Calculated properties

* transition state of the gas-phase ligand exchange Ti(N(CH3)2)2Cl2 + Al(CH3)3 → Ti(N(CH3)2)2(CH3)Cl + Al(CH3)2Cl, step 1 of 2 on the singlet surface: ωB97X-D3(BJ) d(Ti–Cl) for the bond broken by the reaction 2.52 Å, Ti-Cl Mayer bond order (bond broken by the reaction) 0.59, d(Al–C) for the bond broken by the reaction 2.06 Å, Al-C Mayer bond order (bond broken by the reaction) 0.68, Ti-C bond distance (bond that forms during the reaction) 2.40 Å, titanium-carbon bond order from Mayer analysis for the bond that the reaction forms 0.51
* α-alumina, Pb at the Al position, spin-1/2 center with charge 0 and roughly C3 symmetry: DFT-HSE06 N↑ − N↓ summed over all Al atoms 0.00 electrons, N↑ − N↓ summed over all O atoms 0.66 electrons, N↑ − N↓ summed over all Pb atoms 0.34 electrons
* beta-Ga2O3 (C2/m), interstitial N, neutral, 1 unpaired electron: DFT-PBEsol distance between N and its nearest O neighbour 1.33 Å, N–O stretching force constant for the nearest O atom 39.4 eV/Å², distance between N and its nearest Ga neighbour 1.88 Å, N–Ga stretching force constant for the nearest Ga atom 14.0 eV/Å², d(N–Ga) for the 2nd closest Ga atom 1.93 Å, N–Ga stretching force constant for the 2nd nearest Ga atom 11.1 eV/Å²
* Cl added to a Si dangling bond backed by two C and one N, near the interface between nitrided SiO2 and the (11-20) face of 4H-SiC, interface 1, 0.7 Å inside the 4H-SiC: DFT-HSE06 (remark: one site in one model) net spin moment, q = 0 0.00 μ_B, Cl–Si bond length, the shortest bond of the Cl atom, in charge state 0 2.037 Å, IAO partial charge on Cl (charge state 0) -0.26 e
* monoclinic (P21/c) ZrO2 with Ge on 6.25% of the cation sites and Ti on 6.25% of the cation sites, stress-free, one quasi-random Zr28Ge2Ti2O64 cell: DFT-PBEsol (remark: not checked against measurements; the polar phase is strongly distorted) ΔE relative to the polar Pca2_1 phase -41.8 meV per formula unit
* cassiterite (tin dioxide), Mg interstitial, +2 charge state, 1 × 10²⁰ defects per cm³, excluding scattering by free carriers, isotropic average: PBEsol (partly with r2SCAN force constants) + T-matrix and Boltzmann transport (remark: the same calculation in r2SCAN missed its lab check on dopants that give free carriers; the defect's scattering is probably a little low) 200 K lattice thermal conductivity 38.4 W m⁻¹ K⁻¹, 400 K lattice thermal conductivity 20.4 W m⁻¹ K⁻¹, 600 K lattice thermal conductivity 14.0 W m⁻¹ K⁻¹
* amorphous indium gallium zinc oxide with an atomic ratio of In:Ga:Zn = 2:1:3, Ga atom (bonded to 4 O; 3.95 Å from the defect) at an O vacancy holding one H (charge -1; as H on metal; the missing O was bonded to 1 In and 3 Zn; nearest metals Zn at 2.0 Å, Zn at 2.2 Å, In at 2.2 Å, Zn at 2.4 Å and Zn at 3.2 Å): HSE06 on r2SCAN geometries (remark: such values missed their lab check; a learned potential made the glass; it may ionize in a larger cell; metals trap two of the electrons, and in HSE06 such forms are almost never as stable as charge +1) ⁷¹Ga quadrupole coupling constant (C_Q) 16.3 MHz
* additional cobalt atom in the amorphous ZnSnO3 matrix, mean of per-cell minimum-energy sites: HSE06 on r2SCAN geometries (remark: not checked against measurements; a learned potential made the glass; charge or spin leaves the guest in some cells; an electronic state is unsure; this method may prefer other sites) trap level Et − Ev (3+/2+) 1.18 eV
* bare monoclinic HfO2(-111), gain peak (mostly the symmetric C-H stretch of CH3 bonded to N; the higher in wavenumber of 2 such) in the infrared difference spectrum (after less before, reacting groups only, field normal to the surface, 20 cm-1 line width) of the step SiMe2(NMe2)2 → SiMe2(NMe2)* + NMe2*, 1.3 nm² cell: r2SCAN+rVV10 (remark: not checked against measurements; the product may have lower forms) gain in integrated IR intensity per cell, taken as that of one line of matching height 28 km/mol
* the first transition state in the aqueous cleavage of the Ti-N bond of TiF3-NH2 (a cluster model of the oxidised surface of a nitride of Ti) by HF, 3 further explicit waters, etchant at 1 mol/L, a path on which the metal first binds the new group; at this point: Ti-F forms and H transfer: B3LYP-D4/C-PCM Ti–N distance to the leaving group 2.173 Å, magnitude of the unstable-mode frequency 59 cm⁻¹, titanium–fluorine separation along the forming bond 3.278 Å, angle between the incoming and leaving groups at the reaction center 62 degrees
* NiAl (nickel monoaluminide) (Pm-3m), Cr dissolved, rich limits from the elemental reference phases or the onset of spontaneous vacancy formation, neglecting secondary compound phases: DFT-r2SCAN (remark: this method missed its lab check) activation energy for Al-vacancy-mediated diffusion at equilibrium under Ni-rich conditions, referenced to the most stable site 3.21 eV, equilibrium activation energy Q for diffusion via Al vacancies in the Al-rich limit, measured from its lowest-energy site 5.08 eV
* amorphous In-Ga-Zn oxide (In:Ga:Zn = 5:1:3), O atom (bonded to 2 In and 1 Ga; 3.23 Å from the defect) at an O vacancy (charge +2; the missing O was bonded to 2 In and 2 Zn; nearest metals Zn at 1.8 Å, Zn at 2.0 Å, In at 2.4 Å, In at 2.4 Å and Ga at 3.1 Å): DFT-r2SCAN (remark: such values missed their lab check; a learned potential made the glass; includes a lasting rearrangement of the glass) ¹⁷O C_Q 4.48 MHz, EFG tensor asymmetry 0.26
* reaction Ru(C2H5)Cp(CO)2* → Ru(cyclo[CCHCHCHCH])(C2H5)(CO)2* + H* on Ru(10-15) precovered with 11.8 H per nm², lateral cell area: 1.69 nm²: r2SCAN+rVV10//rev-vdW-DF2 (remark: the same calculation in rev-vdW-DF2 missed its lab check on clean surfaces' barriers; only an estimate, as no saddle converged) barrier height from the adsorbed reactant to the transition state 0.57 eV, TS energy vs. gas-phase reactant -2.02 eV
* protonolysis reaction W(OH)2Br3(g) + H2O(g) → W(OH)3Br2(g) + HBr(g): ωB97X-D3(BJ) ΔrS(298 K, 1 bar) -3.9 J/(mol K), ΔZPVE from reactants to products -6.1 kJ mol⁻¹
* (10-10)-oriented AlN whose outermost Al atoms each carry one NH2 and whose outermost N atoms each carry one H, Al atom (in C2H8AlN2; bonded to N and C, and to 2 N of the surface) of the adsorbed product of the step N-AlEt2* + N2H4 → N-AlEt(NHNH2)* + C2H6 (earlier: AlEt3 monomer binds at N-H and loses Et as C2H6), adsorbate coverage of 1.08 per nm²: HSE06 ΔSCF on r2SCAN+rVV10 geometries (remark: its lab check passed, but had no case like this; its calibration, in a metal, may not carry over; the product may have lower forms) binding energy Eb of the aluminum 2p3/2 level with respect to the vacuum level of the surface without adsorbates (calibrated to one measured line) 77.15 eV
* C (carbon) (Fd-3m), Sn–vacancy pair, net magnetization 1 μB (q = +1), 2 μB (q = 0): DD-r2SCAN (remark: such values missed their lab check) Eem for electron capture at q = +1 (vertical, if radiative) 4.82 eV, vertical optical ionization energy, electron to the conduction band, initial charge state 0 4.92 eV, vertical transition energy for radiative hole capture, initial charge state 0 0.67 eV, vertical excitation energy from the VBM to the defect level, initial charge state +1 0.76 eV
* ordered Hf0.5Zr0.5O2 (Pc), C at the O position next to C at the O position, polar orthorhombic phase, Hf and Zr in alternate (001) planes, charge +1, spin 1/2, on the O site with 2 Hf and 2 Zr at a mean 2.19 Å and the O site with 2 Hf and 2 Zr at a mean 2.19 Å, about C1 symmetry, nucleus: Zr with 5 O at 2.04 to 2.25 Å and 2 C at 2.24 to 2.27 Å, 2.24 Å from the atom with the most spin: DD-PBE0 on HSE06 geometries (remark: hardly checked against measurements for such a metal; this charge is never the stable one; much of the isotropic part may be the PAW potential's error; the isotropic part is numerically unsure by about 3 MHz; the orbital term is left out, and may be large; the isotropic part lacks core polarization) ⁹¹Zr isotropic hyperfine coupling constant 25.8 MHz
* clean Si(001)-2×1, reaction AlCl3(g) → AlCl2* + Cl* (dissociative adsorption; the two halves go to the two atoms of one dimer) at whichever two nearby dimer atoms give the lowest path (bare Si and bare Si), 2.36 nm² cell: rev-vdW-DF2//r2SCAN+rVV10 (remark: r2SCAN+rVV10 missed its lab check on barriers; the saddle may be that of another motion) activation energy from the adsorbed state 0.25 eV, transition-state energy relative to the separated reactants -1.82 eV, barrier ΔE‡ to the back reaction 0.03 eV
* loss of one I atom from adsorbed CH3CH2I to the Rh(111) surface, leaving C2H5* and I*, at a chlorine precoverage of 6.0 atoms per nm², lateral cell area: 1.01 nm²: RPBE//rev-vdW-DF2 (remark: any barrier to entering the layer is left out) TS energy vs. gas-phase reactant 1.17 eV
* reaction SiCH3* → CH3* + Si* on Ni/Si-terminated NiSi(010) (axes b < a < c): RPBE//rev-vdW-DF2 (remark: not checked against measurements) reaction energy for separately adsorbed reactants and products 0.19 eV
* OH* on Mo(110) at an acac precoverage of 2.3 nm⁻², 1.75 nm² cell, acac: acetylacetonate: rev-vdW-DF2 (remark: this method missed its lab check on clean surfaces; the layer rearranges into a lower form than its reference; the clean surface's cell may differ in width) shift in adsorption energy vs. the clean surface (positive if weaker) 0.18 eV
* Ga3AlP4 (P-43m), Na on Al's site, an ordered alloy, in the growth that favours it most, with chemical potentials relative to the elements of -0.71 eV for Na and -1.18 eV for Al: r2SCAN with HSE06 band edges + a polaron self-interaction correction (remark: not checked against measurements) formation energy at the VBM for charge state -1 3.93 eV
* free-standing (001) slab of monoclinic (P21/c) HfO2 with 6 cation layers, bare 2×1 supercell of 53 Å² with 2 In substituting for Hf and 1 O vacancy, dopants in cation layer 2 from the surface: one-shot HSE06 on r2SCAN+rVV10 orbitals and geometries (remark: not checked against measurements; the k-mesh can miss a band edge) E_vac − E_VBM at the surface closest to the dopants 8.15 eV, ionization energy at the surface far from the dopants 7.78 eV, E_vac − E_CBM at the surface near the dopants 4.05 eV, E_vac − E_CBM at the far surface 3.67 eV, calculated band-gap energy (counting any surface states) 4.10 eV
* exchange reaction PtF6(g) + AlI3(g) → PtF5I(g) + AlFI2(g): ωB97M-V on a saddle from the learned potential OrbMol-v2 (remark: not checked against measurements; DFT didn't confirm this saddle; strong spin-orbit coupling is left out) triplet-path TS energy relative to the isolated reactants (electronic, no ZPE) -230.4 kJ mol⁻¹
* adsorbed Ti monomer on TiN(111) with a full NH overlayer that continues the N sublattice: RPBE (remark: the same calculation in r2SCAN+rVV10 missed its lab check on barriers; it has partly or wholly broken a bond of the surface; an idealized termination) hopping barrier along the easiest diffusion direction 1.420 eV
* bare Ag(111) substrate, ordered monolayer of the phosphonic acid C12H27O3P (R-PO(OH)2 → RPO3* + H2, R = dodecyl), surface density 3.47 molecules per nm², 1 in each cell: optB88-vdW on rev-vdW-DF2 geometries (remark: this kind of calculation missed its lab check; such changes were mostly too negative; noisy by about 0.05 eV) work function change upon coating 0.16 eV
* Ge(111) with a monolayer of H (one on each outermost Ge atom), etch step (*Ge)GeCl3 + HCl(g) → *GeH + GeCl4(g) (HCl breaking the last Ge-Ge back bond), 1.25 nm² slab model: HSE06-D3(BJ)//r2SCAN+rVV10 with a ωB97M-V cluster correction (remark: r2SCAN+rVV10 missed its lab check on barriers) activation energy from the adsorbed state 2.58 eV, transition-state energy relative to the separated reactants 2.34 eV, reverse barrier height measured from the adsorbed product state 2.09 eV, ΔE_overall (maximum of later-state minus earlier-state energy, incl. desorption) 2.58 eV
* amorphous In-Ga-Zn oxide (In:Ga:Zn = 3:1:1), Zn atom (neighbours O at 1.95, 2.08, 2.10 and 2.17 Å; H at 1.70 Å; nearest metal Ga at 2.82 Å; 1.7 Å from the defect) at an O vacancy with one H 2.9 Å away (charge -1; as H on metal; the missing O was bonded to 2 In, 1 Ga and 1 Zn; the metals nearest to the vacant site are In at 1.4 Å, Ga at 1.7 Å, In at 2.5 Å, Zn at 2.5 Å and In at 3.6 Å): r2SCAN ΔSCF (remark: not checked against measurements; a learned potential made the glass; metals trap two of the electrons, and in HSE06 such forms are almost never as stable as charge +1; without the cell's charged background, about 0.2 eV higher per unit of positive charge) zinc 2p core-level binding energy minus its mean value in the film without defects 0.01 eV
* ZrSSe on ZrSe2 with the S plane at the interface (S-Zr-Se upward), midway between AbC AcB and AbC BaC stacking, stacking listed bottom to top, anions in uppercase, layers strained to a common in-plane lattice constant: HSE06-D3(BJ) on r2SCAN+rVV10 geometries (remark: not checked against measurements; sensitive to the layer spacing, which this method didn't relax) energy referenced to the AbC AcB stacking order 20.81 meV per unit cell
* gas-phase dissociative ionization e⁻ + BPhCl2 → BCl2 + Ph⁺ + 2 e⁻: ωB97M-V//ωB97X-D3(BJ) (remark: not checked against measurements) Eth (thermochemical, 0 K) 13.27 eV
* C dangling bond (backed by three Si) with added SH near the interface of Al2O3 on 4H-SiC(0001), 1.1 Å deep in 4H-SiC, interface 2, C-face (000-1) 4H-SiC/Al2O3: HISS (remark: one site in one model; the site was built around H, so may be tight; a lower structure may be missing; the passivant doesn't stay bonded at the defect; the defect moves or rebonds away from this site; its depth differs with its charge; not checked against measurements) binding energy (positive if bound) relative to a free SH radical, charge -1 before and after -1.00 eV, binding energy (positive if bound) relative to a free SH radical (Fermi level at the CBM of 4H-SiC) -0.69 eV
* thermal ALD of CuAl2 on Al/Cu-terminated θ-CuAl2(101) from Cu(hfac)(vtms), then Al(CH3)3, then H2, doses: 10 Pa for 2 s then 100 Pa for 10 s then 100 Pa for 10 s, with 5 s purges, hfac: hexafluoroacetylacetonate, vtms: vinyltrimethylsilane, SiC5H12: a mean-field microkinetic model on r2SCAN+rVV10//rev-vdW-DF2 (worse than guessing on published processes) (remark: this model missed its lab check; the precursor already loosens a ligand as it lands; the model has no sink for the precursor's carbon, so any that stays limits growth; saturation is unsure, as dense layers rebuild the surface; no growth of CuAl2, with solid C favoured; that may be false, as this functional puts deposition too far uphill; the co-reactant alone keeps depositing its own metal; not yet steady) net growth per cycle (GPC) of Al at 200 °C 0.054 atoms/nm², net growth per cycle (GPC) of Cu at 200 °C 0.036 atoms/nm²